{"formula": "the reaction C2H2* → 2 CH* on Ru(10-15)", "xc": "rev-vdW-DF2", "C···C distance in the TS, breaking bond [Å]": 2.09, "magnitude of the imaginary frequency at the transition state in the rigid-slab approximation [cm-1]": 457, "Bader charge on the adsorbate in the transition state (net) [e]": -0.84, "ZPVE correction to the forward barrier height [eV]": -0.04}
{"formula": "Si0.5Ge0.5(100)-(2×1), with one Cl on each dimer atom", "case": "etch step (*Ge)SiCl3 + *Ge-Cl → *Ge-*Ge + SiCl4(g), where the two that stay were already bonded before the step (SiCl4 leaving, with a neighbour's Cl; once the site has reacted with 2 HCl), at the Si that starts bonded to Cl at 2.03, Cl at 2.03, Cl at 2.04 and Ge at 2.43 Å, whose 2.43 Å bond breaks, 1.22 nm² cell", "xc": "HSE06-D3(BJ)//r2SCAN+rVV10", "remark": "r2SCAN+rVV10 missed its lab check on barriers; includes the strain of a crowded layer; one random arrangement of the alloy", "ΔE‡ [eV]": 1.23}
{"formula": "Si-I", "case": "Sn at a substitutional site neighboring a C interstitial, charge +1, spin 1/2, about Cs symmetry, nucleus: Si with 4 Si at 2.33 to 2.36 Å, 3.2 Å from the atom with the most spin, mean of 2 alike", "xc": "HSE06", "remark": "sensitive to the k-mesh", "spin density integrated over the atom's Voronoi cell [electrons]": 0.037, "s contribution to the site's PAW-sphere spin magnetisation [electrons]": 0.004, "site-projected net spin of p character (PAW sphere) [electrons]": 0.015, "d-projected spin magnetization within the atom's PAW sphere [electrons]": 0.001}
{"formula": "gas-phase reaction MoO2Cl2(NCMe) → MoO2Cl2 + MeCN", "case": "NCMe: acetonitrile", "xc": "ωB97M-V//PBE0-D3(BJ)", "remark": "this method missed its lab check", "bond strength as the dissociation enthalpy at T = 298 K [kJ mol⁻¹]": 33.8, "reaction Gibbs energy, Δ_rG, at T = 298 K and p = 1 bar [kJ mol⁻¹]": -6, "reaction Gibbs energy, Δ_rG, at T = 500 K and p = 1 bar [kJ mol⁻¹]": -36, "reaction Gibbs energy, Δ_rG, at T = 700 K and p = 1 bar [kJ mol⁻¹]": -66}
{"formula": "bare α-Al2O3(0001)", "case": "ordered monolayer of the thiol C11H24OS (R-SH → RS* + H*, R = 11-hydroxyundecyl, H* on a surface anion), 5.11 molecules per nm², 1 per cell", "xc": "rev-vdW-DF2", "remark": "this kind of calculation missed its lab check; such changes were mostly too negative", "work function shift ΔΦ on coating (vacuum-level step, excluding band bending) [eV]": 0.88}
{"formula": "gas-phase reaction SiH3(NH2) → SiH2 + NH3", "xc": "r2SCAN-D4//PBE0-D3(BJ)", "remark": "not checked against measurements", "reaction enthalpy at 298 K [kJ mol⁻¹]": 286.6}
{"formula": "Cu2O", "sg": "Pn-3m", "case": "interstitial Na, with the pure elements as reservoirs", "xc": "r2SCAN with HSE06 band edges", "remark": "a lower state may be missing; not checked against measurements", "defect formation energy at mid-gap [eV]": 0.28, "defect charge state q (E_F at midgap) [e]": 1}
{"formula": "hexagonal Rh5B4", "sg": "P63/mmc, #194", "case": "r2SCAN-relaxed structure", "xc": "r2SCAN + Boltzmann transport with a constant mean free path", "remark": "not checked against measurements", "transverse ordinary magnetoresistance Δρ/ρ_0 (three-axis mean, B × mean free path = 100 T·nm) [%]": 2.4, "transverse ordinary magnetoresistance Δρ/ρ_0 (three-axis mean, B × mean free path = 1000 T·nm) [%]": 56, "longitudinal orbital magnetoresistance Δρ/ρ at Bℓ = 100 T nm, averaged over three axes [%]": 1.2, "longitudinal orbital magnetoresistance Δρ/ρ at Bℓ = 1000 T nm, averaged over three axes [%]": 19}
{"formula": "monoclinic InAl7N8", "sg": "Cm, #8", "case": "Ag interstitial, chemically ordered alloy, μ_Ag − μ_Ag(element) = -0.19 eV", "xc": "r2SCAN with HSE06 band edges", "remark": "a lower state may be missing; not checked against measurements", "formation energy (charge +1, Fermi level at VBM) [eV]": 3.87, "formation energy (charge -1, Fermi level at VBM) [eV]": 12.94, "defect formation energy at mid-gap [eV]": 6.13}
{"formula": "amorphous HfO2 with 6.7 OH per nm²", "case": "reaction OH* + Si(nBu)(OH)3 → C4H11O3Si* + H2O (Si(nBu)(OH)3 = butyltrihydroxysilane), 1.19 nm² cell", "xc": "rev-vdW-DF2//r2SCAN+rVV10", "remark": "not checked against measurements; one patch of a glass that a learned potential made", "reaction energy with the products still adsorbed, referenced to the separated reactants [eV]": -1.69, "overall reaction energy, separated reactants to separated products [eV]": -0.78, "desorption energy E_des of the gas-phase product [eV]": 0.91}
{"formula": "gas-phase oxidative-addition TS for Co(CO)3 + H2O → CoH(OH)(CO)3", "case": "via the spin-doublet route", "xc": "ωB97X-D3(BJ)", "d(O–H) of the breaking bond [Å]": 1.47, "bond order (Mayer) of the O–H bond undergoing cleavage": 0.33, "d(Co–O) of the forming bond [Å]": 1.93, "Mayer bond order of the forming Co-O bond": 0.59, "d(Co–H) of the forming bond [Å]": 1.47, "Mayer bond order of the forming Co-H bond": 0.58}
{"formula": "cation-codoped polar orthorhombic ZrO2 containing Sc (6.25% of cation sites) and Ta (6.25% of cation sites)", "case": "zero stress, one Zr28Sc2Ta2O64 special quasirandom structure (SQS)", "xc": "r2SCAN+rVV10", "average effective coordination number of O": 3.4, "average bond length of O [Å]": 2.135}
{"formula": "amorphous oxide with a metal composition of In:Ga:Zn = 4:2:3", "case": "mean spectrum of 8 random O atoms, quenched, defect-free, sample ID 3, 1 eV broadening applied, energy calibrant: measured ZnO peak", "xc": "LAK with a full core hole on r2SCAN geometries", "remark": "such values missed their lab check; a learned potential made the glass", "O K-edge absorption onset at a cross section of 0.25 Mb [eV]": 532.01, "center of gravity of the O K-edge absorption from 528 to 548 eV [eV]": 538.48, "O K-edge absorption peak energy (single peak) [eV]": 534.5}
{"formula": "clean (110)-oriented NiAl surface", "case": "Al atom (bonded to 2 C, and to 2 Ni of the surface) of intact adsorbed AlHMe2, at a coverage of 1.08/nm²", "xc": "PBEsol ΔSCF on r2SCAN+rVV10 geometries", "remark": "its lab check passed, but had no case like this; partly dissociated, with a bond stretched by over 18%; its calibration, in a metal, may not carry over", "binding energy E_b of the aluminum 2p3/2 level with respect to the Fermi energy after calibration to one experimental line [eV]": 72.28}
{"formula": "amorphous InGaZnO4 (cooled at 270 K/ps)", "case": "O atom (bonded to 1 In, 1 Ga and 1 Zn; 3.91 Å from the defect) at interstitial H (charge +1; as a hydroxyl; nearest metals Ga at 2.5 Å, In at 2.7 Å, Zn at 3.0 Å, In at 3.2 Å and Ga at 3.6 Å)", "xc": "r2SCAN", "remark": "not checked against measurements; a learned potential made the glass; without the cell's charged background, about 0.2 eV higher per unit of positive charge; with the core hole its sign may differ", "initial-state ΔBE(O 1s) vs. the O mean in the defect-free film [eV]": -0.27, "initial-state ΔBE(O 1s) vs. the same atom without the defect [eV]": -0.18}
{"formula": "gas-phase reaction HfMe4 + H2S → HfMe3(SH) + CH4", "xc": "ωB97M(2)//PBE0-D3(BJ)", "remark": "not checked against measurements; a structure keeps a stray imaginary mode", "reaction enthalpy at 298 K [kJ mol⁻¹]": -142.5}
{"formula": "orthorhombic NiSi", "sg": "Pnma, #62", "case": "interstitial He (He_i) diffusion, on the way He takes a site of Si and pushes that atom out, in the fastest direction, along [010], under 1 bar of He, as if the solution stayed dilute and no compound formed", "xc": "r2SCAN + harmonic transition-state theory", "remark": "not checked against measurements", "log10 permeability in atoms/(m·s) at 100 °C": -49.6, "log10 permeability in atoms/(m·s) at 400 °C": -20.2, "log10 permeability in atoms/(m·s) at 800 °C": -6.6}
{"formula": "C11b MoSi2 bicrystal with Al-for-Si substitution at its (112)[1-10] symmetric tilt boundary", "case": "segregant areal density 4.89 nm^-2", "xc": "LAK + Landauer transport", "remark": "the same calculation in r2SCAN missed its lab check on pure metals' clean boundaries; may not be converged; sensitive to the cell, as the crystal has few channels", "solute-induced increase in specific grain boundary resistance [fΩ m²]": 39.3, "RA [fΩ m²]": 55.6, "mean electron reflection probability [%]": 86.6, "Landauer conductance per unit area [×10¹⁵ S/m²]": 0.01557}
{"formula": "gas-phase dissociative ionization e⁻ + RuEt(CO)2 → RuEt(CO) + CO⁺ + 2 e⁻", "xc": "PBE0-D3(BJ)//ωB97X-D3(BJ)", "remark": "not checked against measurements", "thermodynamic threshold energy at 0 K [eV]": 15.99}
{"formula": "breaking of the silicon–hydrogen bond of Si(OSiH3)2(SiH3)-H, a cluster mimicking the native oxide of silicon, by HF in water", "case": "explicit solvation by 3 further H2O, 1 mol dm⁻³ etchant, by an associative mechanism", "xc": "ωB97M-V/C-PCM//B3LYP-D4", "remark": "this method missed its lab check; the change with temperature is unreliable", "decadic logarithm of the Eyring–Polanyi rate per bond in s⁻¹ at 80 °C with etchant at 1 mol dm⁻³": -1.3}
{"formula": "reaction SnH2Cl(g) + e⁻ → SnHCl⁺(g, rearranged) + H⁻(g) + e⁻", "xc": "ωB97M-V//ωB97X-D3(BJ)", "remark": "not checked against measurements", "thermodynamic threshold energy at 0 K [eV]": 9.32}
{"formula": "wurtzite AlN with Be on 8.33% of the cation sites and Si on 8.33% of the cation sites", "case": "stress-free, one quasi-random Al40Be4Si4N48 cell", "xc": "r2SCAN", "remark": "the same calculation in r2SCAN+rVV10 missed its lab check", "electromechanical coupling coefficient k_t² [%]": 5.4}
{"formula": "W adatom on substrate-free graphene with a nanopore of four missing atoms (one C and its three nearest neighbours)", "xc": "RPBE on r2SCAN+rVV10 geometries", "remark": "the same calculation in r2SCAN+rVV10 missed its lab check", "E_sheet + E_free atom − E_sheet+atom at the most stable site [eV]": 5.16, "relative energy of the deepest site (zero: adatom on pristine sheet) [eV]": -5.11}
{"formula": "wurtzite AlN with 25% Sc on the cation sublattice", "case": "uniform switching path through layered-hexagonal, (0001) film, ε_biax = 0%, one quasirandom Al36Sc12N48 cell", "xc": "r2SCAN+rVV10", "remark": "this method missed its lab check; real films switch at far lower fields", "intrinsic coercive field for forward switching, from the steepest slope of the energy path [MV/cm]": 27.1, "E_c,int from the path's maximum slope, backward direction [MV/cm]": 26.6}
{"formula": "otherwise H-passivated 4H-SiC (0001) surface", "case": "reaction SiH3* + H* → SiH2* + H2(g) (elimination from an adsorbed fragment; the group's H leaves with the other site's H, and its Si atom bonds to that site) at two neighbouring top atoms (Si-SiH3 and Si-H), 0.98 nm² supercell", "xc": "transition-state theory on rev-vdW-DF2//r2SCAN+rVV10", "remark": "not checked against measurements", "log₁₀(k/s⁻¹) for barrier crossing at 1100 °C": 2.3, "log₁₀(k/s⁻¹) for barrier crossing at 1350 °C": 3.9, "log₁₀(k/s⁻¹) for barrier crossing at 1600 °C": 5.1}
{"formula": "aqueous oxidation of the Si-Si bond of SiH(OH)-SiH2 in the ring SiH(OH)(SiH2)4 (a cluster model of amorphous silicon) by H2O2", "case": "multistep oxidation in 1 M etchant with 3 extra explicit solvent waters", "xc": "ωB97M-V/C-PCM//B3LYP-D4", "remark": "this method missed its lab check", "Gibbs free energy barrier at 25 °C (largest rise from the reactants or any preceding minimum) [kJ mol⁻¹]": 85.0, "decadic logarithm of the Eyring–Polanyi rate per bond in s⁻¹ at 25 °C with etchant at 1 mol dm⁻³": -2.1}
{"formula": "HF adsorbed on bare Al(111)", "case": "coverage 0.91 per nm², intact", "xc": "RPA@PBEsol//r2SCAN+rVV10", "remark": "not checked against measurements", "adsorbate binding energy E_b (more negative = stronger binding) [eV]": -0.04}
{"formula": "the gas-phase dissociative ionization e⁻ + ZnCl2(NMe3) → ZnCl(NMe3) + Cl⁺ + 2 e⁻", "xc": "PBE0-D3(BJ)//ωB97X-D3(BJ)", "remark": "not checked against measurements", "thermodynamic threshold energy at 0 K [eV]": 17.59}
{"formula": "amorphous In-Ga-O with In:Ga = 3:1", "case": "O atom (bonded to 4 In; 2.88 Å from the defect) at an O vacancy holding one H (charge +1; as H on metal; the missing O was bonded to 3 In and 1 Ga; nearest metals Ga at 1.8 Å, In at 2.3 Å, In at 2.4 Å, In at 2.8 Å and In at 3.7 Å)", "xc": "r2SCAN", "remark": "such values missed their lab check; a learned potential made the glass", "C_Q(¹⁷O) [MHz]": -2.56, "EFG tensor asymmetry": 0.50}
{"formula": "anatase-structured TiO2", "case": "single-domain C2/c film, (112) orientation, biaxial strain of -0.5%, a ≤ b along the ideal anatase axes, fixed cell at 0 K", "xc": "LDA", "remark": "the same calculation in r2SCAN+rVV10 missed its lab check", "average static dielectric constant": 44.0, "out-of-plane ε(0)": 48.0, "ε_a(0)": 52.4, "static permittivity in the b direction": 52.4, "static permittivity parallel to the c axis": 27.2}
{"formula": "amorphous oxide with a metal composition of In:Ga:Zn = 1:1:2", "case": "Zn atom (neighbours O at 1.81, 1.89 and 1.91 Å; nearest metal In at 2.99 Å; 3.75 Å from the defect) at an O vacancy holding one H (charge 0; as H on metal; the missing O was bonded to 3 In and 1 Zn; nearest metals Zn at 1.9 Å, In at 2.2 Å, In at 2.8 Å, In at 3.4 Å and Zn at 3.8 Å)", "xc": "HSE06 on r2SCAN geometries", "remark": "not checked against measurements; a learned potential made the glass; the isotropic part lacks core polarization; this form is never the stable one in HSE06", "zinc-67 isotropic hyperfine constant [MHz]": -17.4, "⁶⁷Zn hyperfine principal value (smallest in magnitude) [MHz]": -13.6, "⁶⁷Zn hyperfine principal value (intermediate in magnitude) [MHz]": -17.5, "principal ⁶⁷Zn hyperfine coupling constant of largest magnitude [MHz]": -21.0}
{"formula": "Si dangling bond (backed by two Ge and one Si) with added H near the interface of HfO2/SiO2 on Si0.75Ge0.25(001) strained to Si", "case": "0.6 Å into the Si0.75Ge0.25 from interface 4, lower (001) face of Si0.75Ge0.25 against SiO2", "xc": "HSE06", "remark": "one site in one model; a lower structure may be missing; this method missed its lab check", "binding energy (positive if bound) relative to interstitial H 6.6 Å into the Si0.75Ge0.25 (Fermi level at the VBM of Si0.75Ge0.25) [eV]": 2.12, "binding energy (positive if bound) relative to interstitial H 6.6 Å into the Si0.75Ge0.25 (Fermi level at mid-gap of Si0.75Ge0.25) [eV]": 2.58, "binding energy (positive if bound) relative to interstitial H 6.6 Å into the Si0.75Ge0.25 (Fermi level at the CBM of Si0.75Ge0.25) [eV]": 1.79}